DFT results

Hf2GeSb3 (space group P-4m2) by r²SCAN => states at the Fermi level per eV per atom of its element (Hf 5d) 0.42, states at the Fermi level per eV per atom of its element (Ge 4s) 0.046, states at the Fermi level per eV per atom of its element (Ge 4p) 0.17, states at the Fermi level per eV per atom of its element (Sb 5s) 0.025, states at the Fermi level per eV per atom of its element (Sb 5p) 0.23
Ta2TeSe3 (space group P-6m2) by r²SCAN+rVV10 => states at the Fermi level per eV per atom of its element (Ta 5d) 0.94, states at the Fermi level per eV per atom of its element (Te 5s) 0.007, states at the Fermi level per eV per atom of its element (Te 5p) 0.37, states at the Fermi level per eV per atom of its element (Se 4p) 0.12
Sc4In3Ge (space group Pmm2) by r²SCAN => states at the Fermi level per eV per atom of its element (Sc 3d) 1.22, states at the Fermi level per eV per atom of its element (In 5s) 0.015, states at the Fermi level per eV per atom of its element (In 5p) 0.37, states at the Fermi level per eV per atom of its element (Ge 4s) 0.010, states at the Fermi level per eV per atom of its element (Ge 4p) 0.19
Sc3MgAl (space group Cmcm) by r²SCAN => states at the Fermi level per eV per atom of its element (Sc 3d) 0.90, states at the Fermi level per eV per atom of its element (Al 3p) 0.17
ThRu2Si2 (space group I4/mmm) by r²SCAN => states at the Fermi level per eV per atom of its element (Th 6d) 0.55, states at the Fermi level per eV per atom of its element (Th 5f) 0.21, states at the Fermi level per eV per atom of its element (Ru 4d) 0.40, states at the Fermi level per eV per atom of its element (Si 3p) 0.19
CrRh2S4 (space group P4122) by r²SCAN => states at the Fermi level per eV per atom of its element (Cr 3d) 0.35, states at the Fermi level per eV per atom of its element (Rh 4d) 0.77, states at the Fermi level per eV per atom of its element (S 3p) 0.28
SrAg2InSn (space group Imm2) by r²SCAN => states at the Fermi level per eV per atom of its element (Sr 4d) 0.52, states at the Fermi level per eV per atom of its element (Ag 4d) 0.047, states at the Fermi level per eV per atom of its element (In 5s) 0.063, states at the Fermi level per eV per atom of its element (In 5p) 0.34, states at the Fermi level per eV per atom of its element (Sn 5s) 0.035, states at the Fermi level per eV per atom of its element (Sn 5p) 0.51
TaV2Ru (space group F-43m) by r²SCAN => states at the Fermi level per eV per atom of its element (Ta 5d) 0.34, states at the Fermi level per eV per atom of its element (V 3d) 0.64, states at the Fermi level per eV per atom of its element (Ru 4d) 0.23
MoPd12In3 (space group P4/mmm) by r²SCAN => states at the Fermi level per eV per atom of its element (Mo 4d) 1.48, states at the Fermi level per eV per atom of its element (Pd 4d) 0.34, states at the Fermi level per eV per atom of its element (In 5s) 0.12, states at the Fermi level per eV per atom of its element (In 5p) 0.18
Pd5Au5Al2 (space group C2/m) by r²SCAN => states at the Fermi level per eV per atom of its element (Pd 4d) 0.29, states at the Fermi level per eV per atom of its element (Au 5d) 0.11, states at the Fermi level per eV per atom of its element (Al 3p) 0.37
Y5CuAg4 (space group P4/mmm) by r²SCAN => states at the Fermi level per eV per atom of its element (Y 4d) 0.75, states at the Fermi level per eV per atom of its element (Cu 3d) 0.098, states at the Fermi level per eV per atom of its element (Ag 4d) 0.053
MgIn9Ga2 (space group P4/mmm) by r²SCAN => states at the Fermi level per eV per atom of its element (In 5s) 0.12, states at the Fermi level per eV per atom of its element (In 5p) 0.26, states at the Fermi level per eV per atom of its element (Ga 4s) 0.11, states at the Fermi level per eV per atom of its element (Ga 4p) 0.27
MgGaAl6 (space group Amm2) by r²SCAN => states at the Fermi level per eV per atom of its element (Ga 4s) 0.085, states at the Fermi level per eV per atom of its element (Ga 4p) 0.25, states at the Fermi level per eV per atom of its element (Al 3p) 0.24
Y6MgIn3 (space group P21/m) by r²SCAN => states at the Fermi level per eV per atom of its element (Y 4d) 0.94, states at the Fermi level per eV per atom of its element (In 5s) 0.016, states at the Fermi level per eV per atom of its element (In 5p) 0.33
VCo3Pt12 (space group P4/mmm) by r²SCAN => states at the Fermi level per eV per atom of its element (V 3d) 1.55, states at the Fermi level per eV per atom of its element (Co 3d) 0.53, states at the Fermi level per eV per atom of its element (Pt 5d) 0.84
MnPd5Al (space group P4/mmm) by r²SCAN => states at the Fermi level per eV per atom of its element (Mn 3d) 0.23, states at the Fermi level per eV per atom of its element (Pd 4d) 0.29, states at the Fermi level per eV per atom of its element (Al 3p) 0.29